DFT results

Within r²SCAN+D3(BJ)-ATM, the (110) facet of Mg4ZnSn3 [P4/mmm, #123] (thickness t = 9.1 Å) is found to have a surface energy per unit area of 0.66 J m⁻².
Within DFT (r2SCAN), the (110) facet of HfZr2Cu [P4/mmm, #123] (thickness t = 11.1 Å) is found to have a surface energy per unit area of 1.79 J m⁻².
The (110) facet of Fr2NbBr6 [Fm-3m, #225] (thickness t = 3.8 Å) was studied in DFT (PBEsol), where its surface energy per unit area equals 0.11 J m⁻².
Within vdW-DF2, the (010) facet of Pb5SSe2Te2 [Immm, #71] (thickness t = 9.3 Å) (remark: doubtful: it includes the strain energy of another functional's geometry) is found to have a surface energy per unit area of 0.25 J m⁻².